{"compound": "TiAlO3", "space_group": "No. 148", "system": "+1.5% biaxial (0001) strain at constant perpendicular cell length", "method": "r2SCAN meta-GGA", "remark": "doubtful", "E_strained − E_unstrained [meV atom⁻¹]": 6.985}
{"compound": "Y2InGa2N5", "space_group": "No. 107", "method": "r2SCAN meta-GGA", "volume per atom [Å3/atom]": 12}
{"compound": "Cu3AuLi6", "space_group": "No. 5", "method": "DFT (PBEsol)", "density of states N(E) averaged over approximately EF ± 0.2 eV [states/eV per atom]": 0.328}
{"compound": "Ta2AlC", "space_group": "No. 194", "system": "under an applied pressure of 15 GPa", "method": "r2SCAN meta-GGA", "volume per atom [Å3/atom]": 13}
{"compound": "HfNbCoSi2", "space_group": "C2/m", "system": "+1.5% biaxial strain in the (010) plane", "method": "HSE06 hybrid DFT", "computed bandgap [eV]": 0.0}
{"compound": "ordered Mg0.5Cd0.25Zn0.25Te", "space_group": "No. 5", "method": "r2SCAN meta-GGA", "electron effective mass m* [m_0]": 0.16}
{"compound": "CuSnS3", "space_group": "P21/m", "method": "r²SCAN+rVV10", "density of states N(E) averaged over approximately EF ± 0.2 eV [states/eV per atom]": 0.307}
{"compound": "Ba2LiAg3Al4", "space_group": "P-4m2", "method": "r2SCAN meta-GGA", "formation energy per atom [eV/atom]": -0.2}